Computed values

Formula  Space group  System  Theory  Remark  Result
Ir₂Co₂SiGe  P4mm  1 + 1 superlattice  DFT (PBEsol)  -  reflectivity R(λ = 589 nm) 49.25 %; refractive index at 589 nm 3.385; absorption index k at 589 nm 2.730; refractive index at 193 nm 2.160; absorption index k at 193 nm 2.101
BaPdRuSi2  I-4m2  -  DFT (PBEsol)  -  reflectivity R(λ = 589 nm) 47.06 %; refractive index at 589 nm 3.084; absorption index k at 589 nm 2.574; refractive index at 193 nm 1.787; absorption index k at 193 nm 1.479
titanium silicide Ti₃Si  Pmmn  -  AM05  -  reflectivity R(λ = 589 nm) 57.13 %; refractive index at 589 nm 3.589; absorption index k at 589 nm 3.526; refractive index at 193 nm 1.645; absorption index k at 193 nm 2.338
NbMoRu2Co2  P-6m2  1 + 1 superlattice  r2SCAN-L  -  reflectivity R(λ = 589 nm) 67.41 %; refractive index at 589 nm 4.921; absorption index k at 589 nm 5.034; refractive index at 193 nm 0.877; absorption index k at 193 nm 2.763
LaCePt₈ intermetallic  P4/mmm  1 + 1 superlattice  r2SCAN meta-GGA  -  reflectivity R(λ = 589 nm) 59.81 %; absorption index k at 589 nm 3.828; refractive index at 193 nm 1.335; absorption index k at 193 nm 2.048
cadmium nickel tin nitride CdNiSn₂N₄  P222₁  2 + 2 superlattice  DFT (PBEsol)  -  reflectivity R(λ = 589 nm) 25.42 %; refractive index at 589 nm 2.595; absorption index k at 589 nm 0.997; refractive index at 193 nm 2.119; absorption index k at 193 nm 1.374
ZrRhPdAg  Pmmm  -  WC  -  reflectivity R(λ = 589 nm) 63.76 %; refractive index at 589 nm 5.751; absorption index k at 589 nm 4.231; refractive index at 193 nm 1.185; absorption index k at 193 nm 2.030
NiAs-type IrSn  P6₃/mmc  -  WC  -  reflectivity R(λ = 589 nm) 58.88 %; refractive index at 589 nm 2.071; absorption index k at 589 nm 3.274; refractive index at 193 nm 1.376; absorption index k at 193 nm 2.371
LaRuIrAsSi  P4mm  2 + 2 superlattice  r2SCAN meta-GGA  -  reflectivity R(λ = 589 nm) 44.28 %; refractive index at 589 nm 3.465; absorption index k at 589 nm 2.222; refractive index at 193 nm 2.035; absorption index k at 193 nm 2.007
scandium titanium germanide ScTiGe  P4/nmm  -  AM05  -  reflectivity R(λ = 589 nm) 55.07 %; refractive index at 589 nm 3.447; absorption index k at 589 nm 3.304; refractive index at 193 nm 1.762; absorption index k at 193 nm 2.566
Ag₃Au₃Sn₂ intermetallic  Pmm2  1 + 1 superlattice  v2-sregTM  -  reflectivity R(λ = 589 nm) 74.70 %; refractive index at 589 nm 1.940; absorption index k at 589 nm 4.694; refractive index at 193 nm 1.148; absorption index k at 193 nm 1.613
Ag₅Pd₅Sn₂ intermetallic  Pmmm  1 + 1 superlattice  r2SCAN meta-GGA  doubtful: two programs disagree under PBEsol  reflectivity R(λ = 589 nm) 66.52 %; absorption index k at 589 nm 3.763; refractive index at 193 nm 1.320
hafnium tin sulfide HfSnS₄  C2/m  -  rev-vdW-DF2  -  reflectivity R(λ = 589 nm) 35.74 %; refractive index at 589 nm 3.423; absorption index k at 589 nm 1.321; refractive index at 193 nm 2.203; absorption index k at 193 nm 2.477
hafnium tantalum tungsten silicide Hf₂TaWSi₂  Pmn2₁  2 + 2 superlattice  SG4  -  reflectivity R(λ = 589 nm) 54.21 %; refractive index at 589 nm 3.727; absorption index k at 589 nm 3.196; refractive index at 193 nm 2.042; absorption index k at 193 nm 2.183
ordered Mg₀.₇₅Zn₀.₂₅Se  P4̄3m  -  G0W0+BSE  -  reflectivity R(λ = 589 nm) 17.57 %; refractive index at 589 nm 2.443
Hg₃ZnSe₂Te₂  P3m1  -  r2SCAN meta-GGA  -  reflectivity R(λ = 589 nm) 30.23 %; refractive index at 589 nm 3.286; absorption index k at 589 nm 0.685; refractive index at 193 nm 1.758; absorption index k at 193 nm 2.006